Computed values

At the r2SCAN level, a Zn atom (bonded to 4 O; 3.90 Å from the defect) at an O vacancy holding one H (charge +1; as H on metal; the missing O was bonded to 2 In and 2 Zn; nearest metals Zn at 1.9 Å, In at 2.1 Å, In at 2.5 Å, Zn at 3.0 Å and Ga at 3.4 Å) in In-Ga-Zn oxide (amorphous, 1:1:2 metal atomic ratio) (remark: not checked against measurements; a learned potential made the glass; without the cell's charged background, about 0.2 eV higher per unit of positive charge; with the core hole its sign may differ) shows a Zn 1s XPS binding energy shift (initial-state approximation) referenced to the mean of all Zn sites in the defect-free film of 0.40 eV and an initial-state Zn 1s core-level shift (CLS) from the same atom's binding energy in the pristine structure of 0.04 eV.

At the r2SCAN level, a Zn atom (bonded to 4 O; to 6 O without the defect; 2.03 Å from the defect) at an O vacancy (charge 0; the missing O was bonded to 2 In and 2 Zn; nearest metals In at 1.4 Å, Zn at 2.0 Å, Zn at 2.0 Å, Zn at 3.3 Å and Ga at 3.3 Å) in amorphous InGaZnO₄ generated with a cooling rate of 270 K/ps (remark: not checked against measurements; a learned potential made the glass; the structure isn't a minimum in HSE06; includes a lasting rearrangement of the glass; with the core hole its sign may differ) shows a Zn 1s XPS binding energy shift (initial-state approximation) referenced to the mean of all Zn sites in the defect-free film of 0.58 eV and an initial-state Zn 1s core-level shift (CLS) from the same atom's binding energy in the pristine structure of 0.76 eV.

At the r2SCAN level, a Zn atom (bonded to 4 O; 3.99 Å from the defect) at interstitial H (charge +1; as a hydroxyl; nearest metals Ga at 2.5 Å, Zn at 2.5 Å, In at 3.0 Å, Ga at 3.4 Å and In at 3.4 Å) in In-Ga-Zn oxide (amorphous, 1:4:1 metal atomic ratio) (remark: not checked against measurements; a learned potential made the glass; without the cell's charged background, about 0.2 eV higher per unit of positive charge; with the core hole its sign may differ) shows a Zn 1s XPS binding energy shift (initial-state approximation) referenced to the mean of all Zn sites in the defect-free film of 0.29 eV and an initial-state Zn 1s core-level shift (CLS) from the same atom's binding energy in the pristine structure of -0.09 eV.

According to r2SCAN, a Zn atom (bonded to 5 O; to 4 O without the defect; 3.55 Å from the defect) at an O vacancy (charge +2; the missing O was bonded to 1 Ga and 3 Zn; nearest metals Zn at 2.2 Å, Zn at 2.4 Å, Ga at 2.4 Å, Zn at 2.6 Å and Ga at 3.1 Å) in amorphous In-Ga-Zn oxide (In:Ga:Zn = 1:1:4) (remark: not checked against measurements; a learned potential made the glass; without the cell's charged background, about 0.2 eV higher per unit of positive charge; with the core hole its sign may differ) has a Zn 1s XPS binding energy shift (initial-state approximation) referenced to the mean of all Zn sites in the defect-free film of 0.35 eV and an initial-state Zn 1s core-level shift (CLS) from the same atom's binding energy in the pristine structure of 0.41 eV.

According to r2SCAN, a Zn atom (bonded to 4 O and 1 H; to 4 O without the defect; 1.91 Å from the defect) at an O vacancy holding one H (charge -1; as H on metal; the missing O was bonded to 2 Ga and 1 Zn; nearest metals Ga at 1.9 Å, Zn at 1.9 Å, Ga at 2.4 Å, Zn at 3.2 Å and Ga at 3.3 Å) in amorphous gallium zinc oxide with an atomic Ga:Zn ratio of 1:1 (remark: not checked against measurements; a learned potential made the glass; metals trap two of the electrons, and in HSE06 such forms are almost never as stable as charge +1; without the cell's charged background, about 0.2 eV higher per unit of positive charge; with the core hole its sign may differ) has a Zn 1s XPS binding energy shift (initial-state approximation) referenced to the mean of all Zn sites in the defect-free film of 0.31 eV and an initial-state Zn 1s core-level shift (CLS) from the same atom's binding energy in the pristine structure of 0.23 eV.

At the r2SCAN level, a Zn atom (neighbours O at 1.82, 1.84 and 1.99 Å; nearest metal Ga at 2.78 Å; 2.66 Å from the defect) at an O vacancy (charge +2; the missing O was bonded to 1 Ga and 2 Zn; nearest metals Zn at 2.4 Å, Ga at 2.5 Å, Zn at 2.7 Å, Zn at 3.0 Å and Zn at 3.4 Å) in In-Ga-Zn oxide (amorphous, 5:1:3 metal atomic ratio) (remark: not checked against measurements; a learned potential made the glass; includes a lasting rearrangement of the glass; without the cell's charged background, about 0.2 eV higher per unit of positive charge; with the core hole its sign may differ) shows a Zn 1s XPS binding energy shift (initial-state approximation) referenced to the mean of all Zn sites in the defect-free film of 0.97 eV and an initial-state Zn 1s core-level shift (CLS) from the same atom's binding energy in the pristine structure of 1.11 eV.

According to r2SCAN, a Zn atom (bonded to 4 O; 3.92 Å from the defect) at an O vacancy holding one H (charge -1; as H on metal; the missing O was bonded to 1 Ga and 3 Zn; nearest metals Zn at 1.4 Å, Zn at 1.4 Å, Zn at 1.6 Å, Zn at 3.4 Å and Zn at 3.4 Å) in In-Ga-Zn oxide (amorphous, 1:3:6 metal atomic ratio) (remark: not checked against measurements; a learned potential made the glass; metals trap two of the electrons, and in HSE06 such forms are almost never as stable as charge +1; without the cell's charged background, about 0.2 eV higher per unit of positive charge; with the core hole its sign may differ) has a Zn 1s XPS binding energy shift (initial-state approximation) referenced to the mean of all Zn sites in the defect-free film of -0.02 eV and an initial-state Zn 1s core-level shift (CLS) from the same atom's binding energy in the pristine structure of -0.13 eV.

According to r2SCAN, a Zn atom (bonded to 4 O; 2.59 Å from the defect) at an O vacancy holding one H (charge -1; as H on metal; the missing O was bonded to 2 In and 2 Zn; nearest metals Zn at 1.8 Å, In at 2.0 Å, Zn at 2.3 Å, In at 2.7 Å and In at 3.7 Å) in In-Ga-Zn oxide (amorphous, 5:1:6 metal atomic ratio) (remark: not checked against measurements; a learned potential made the glass; it may ionize in a larger cell; metals trap two of the electrons, and in HSE06 such forms are almost never as stable as charge +1; without the cell's charged background, about 0.2 eV higher per unit of positive charge; with the core hole its sign may differ) has a Zn 1s XPS binding energy shift (initial-state approximation) referenced to the mean of all Zn sites in the defect-free film of -0.03 eV and an initial-state Zn 1s core-level shift (CLS) from the same atom's binding energy in the pristine structure of 0.09 eV.

According to r2SCAN, a Zn atom (bonded to 4 O; 4.00 Å from the defect) (the higher in shift of 2 such) at an O vacancy (charge 0; the missing O was bonded to 3 Ga; nearest metals Ga at 1.4 Å, Ga at 1.6 Å, Ga at 2.3 Å, Ga at 3.4 Å and Zn at 3.4 Å) in amorphous gallium zinc oxide with an atomic Ga:Zn ratio of 2:1 (remark: not checked against measurements; a learned potential made the glass; with the core hole its sign may differ) has a Zn 1s XPS binding energy shift (initial-state approximation) referenced to the mean of all Zn sites in the defect-free film of 0.05 eV and an initial-state Zn 1s core-level shift (CLS) from the same atom's binding energy in the pristine structure of -0.08 eV.

At the r2SCAN level, a Zn atom (bonded to 4 O; 3.25 Å from the defect) at interstitial H (charge -1; as a hydroxyl; nearest metals Ga at 2.5 Å, Ga at 2.6 Å, Zn at 2.6 Å, In at 2.8 Å and Ga at 2.8 Å) in In-Ga-Zn oxide (amorphous, 1:2:1 metal atomic ratio) (remark: not checked against measurements; a learned potential made the glass; it may ionize in a larger cell; metals trap two of the electrons, and in HSE06 such forms are almost never as stable as charge +1; without the cell's charged background, about 0.2 eV higher per unit of positive charge; with the core hole its sign may differ) shows a Zn 1s XPS binding energy shift (initial-state approximation) referenced to the mean of all Zn sites in the defect-free film of -0.19 eV and an initial-state Zn 1s core-level shift (CLS) from the same atom's binding energy in the pristine structure of -0.02 eV.

According to r2SCAN, a Zn atom (bonded to 4 O; 2.42 Å from the defect) at interstitial H (charge -1; as H on metal; nearest metals Zn at 1.6 Å, Zn at 1.9 Å, Zn at 2.4 Å, Zn at 2.4 Å and Zn at 2.9 Å) in amorphous indium zinc oxide with an atomic In:Zn ratio of 1:5 (remark: not checked against measurements; a learned potential made the glass; usually not the lowest form at this charge; without the cell's charged background, about 0.2 eV higher per unit of positive charge; with the core hole its sign may differ) has a Zn 1s XPS binding energy shift (initial-state approximation) referenced to the mean of all Zn sites in the defect-free film of -0.25 eV and an initial-state Zn 1s core-level shift (CLS) from the same atom's binding energy in the pristine structure of 0.05 eV.

At the r2SCAN level, a Zn atom (bonded to 4 O; 3.85 Å from the defect) at an O vacancy holding one H (charge +1; as H on metal; the missing O was bonded to 2 Ga and 1 Zn; nearest metals Ga at 1.7 Å, Zn at 2.9 Å, Ga at 3.0 Å, Zn at 3.4 Å and Zn at 3.4 Å) in amorphous gallium zinc oxide with an atomic Ga:Zn ratio of 1:2 (remark: not checked against measurements; a learned potential made the glass; without the cell's charged background, about 0.2 eV higher per unit of positive charge; with the core hole its sign may differ) shows a Zn 1s XPS binding energy shift (initial-state approximation) referenced to the mean of all Zn sites in the defect-free film of -0.19 eV and an initial-state Zn 1s core-level shift (CLS) from the same atom's binding energy in the pristine structure of -0.33 eV.

According to r2SCAN, a Zn atom (bonded to 4 O; 3.36 Å from the defect) at interstitial H (charge -1; as a hydroxyl; nearest metals Zn at 2.3 Å, Zn at 2.4 Å, Ga at 2.5 Å, Zn at 2.5 Å and Zn at 2.6 Å) in amorphous gallium zinc oxide with an atomic Ga:Zn ratio of 1:5 (remark: not checked against measurements; a learned potential made the glass; it may ionize in a larger cell; metals trap two of the electrons, and in HSE06 such forms are almost never as stable as charge +1; includes a lasting rearrangement of the glass; without the cell's charged background, about 0.2 eV higher per unit of positive charge; with the core hole its sign may differ) has a Zn 1s XPS binding energy shift (initial-state approximation) referenced to the mean of all Zn sites in the defect-free film of 0.23 eV and an initial-state Zn 1s core-level shift (CLS) from the same atom's binding energy in the pristine structure of -0.04 eV.

At the r2SCAN level, a Zn atom (bonded to 4 O; 2.57 Å from the defect) at interstitial H (charge +1; as a hydroxyl; nearest metals Zn at 2.4 Å, Zn at 2.6 Å, Zn at 2.6 Å, In at 2.7 Å and Zn at 2.8 Å) in amorphous In-Zn oxide (In:Zn = 1:2) (remark: not checked against measurements; a learned potential made the glass; without the cell's charged background, about 0.2 eV higher per unit of positive charge; with the core hole its sign may differ) shows a Zn 1s XPS binding energy shift (initial-state approximation) referenced to the mean of all Zn sites in the defect-free film of 0.19 eV and an initial-state Zn 1s core-level shift (CLS) from the same atom's binding energy in the pristine structure of 0.16 eV.

At the r2SCAN level, a Zn atom (bonded to 5 O; to 4 O without the defect; 3.55 Å from the defect) at interstitial H (charge -1; as H on metal; nearest metals Ga at 1.6 Å, Zn at 2.1 Å, In at 3.1 Å, Zn at 3.2 Å and In at 3.3 Å) in In-Ga-Zn oxide (amorphous, 3:1:2 metal atomic ratio) (remark: not checked against measurements; a learned potential made the glass; usually not the lowest form at this charge; includes a lasting rearrangement of the glass; without the cell's charged background, about 0.2 eV higher per unit of positive charge; with the core hole its sign may differ) shows a Zn 1s XPS binding energy shift (initial-state approximation) referenced to the mean of all Zn sites in the defect-free film of 0.09 eV and an initial-state Zn 1s core-level shift (CLS) from the same atom's binding energy in the pristine structure of -0.58 eV.

At the r2SCAN level, a Zn atom (with a share of the trapped electrons; neighbours O at 1.93, 1.95 and 2.13 Å; nearest metal In at 2.64 Å; 1.68 Å from the defect) at an O vacancy (charge 0; the missing O was bonded to 3 In and 1 Zn; nearest metals Zn at 1.7 Å, In at 2.1 Å, In at 2.1 Å, In at 2.6 Å and In at 3.5 Å) in amorphous In-Ga-Zn oxide (In:Ga:Zn = 2:1:1) (remark: not checked against measurements; a learned potential made the glass; with the core hole its sign may differ) shows a Zn 1s XPS binding energy shift (initial-state approximation) referenced to the mean of all Zn sites in the defect-free film of 0.77 eV and an initial-state Zn 1s core-level shift (CLS) from the same atom's binding energy in the pristine structure of 0.55 eV.

According to r2SCAN, a Zn atom (bonded to 5 O; 2.55 Å from the defect) at interstitial H (charge +1; as a hydroxyl; nearest metals Ga at 2.4 Å, Zn at 2.5 Å, Ga at 2.5 Å, Ga at 2.8 Å and In at 2.9 Å) in amorphous In-Ga-Zn oxide (In:Ga:Zn = 2:2:1) (remark: not checked against measurements; a learned potential made the glass; includes a lasting rearrangement of the glass; without the cell's charged background, about 0.2 eV higher per unit of positive charge; with the core hole its sign may differ) has a Zn 1s XPS binding energy shift (initial-state approximation) referenced to the mean of all Zn sites in the defect-free film of -0.24 eV and an initial-state Zn 1s core-level shift (CLS) from the same atom's binding energy in the pristine structure of -0.06 eV.

At the r2SCAN level, a Zn atom (neighbours O at 1.91, 1.94, 2.00 and 2.03 Å; nearest metal Ga at 2.90 Å; 2.27 Å from the defect) at an O vacancy (charge +2; the missing O was bonded to 1 In and 2 Zn; nearest metals Zn at 2.2 Å, Zn at 2.3 Å, In at 2.4 Å, Zn at 3.1 Å and In at 3.1 Å) in In-Ga-Zn oxide (amorphous, 2:1:3 metal atomic ratio) (remark: not checked against measurements; a learned potential made the glass; without the cell's charged background, about 0.2 eV higher per unit of positive charge; with the core hole its sign may differ) shows a Zn 1s XPS binding energy shift (initial-state approximation) referenced to the mean of all Zn sites in the defect-free film of 0.16 eV and an initial-state Zn 1s core-level shift (CLS) from the same atom's binding energy in the pristine structure of 0.70 eV.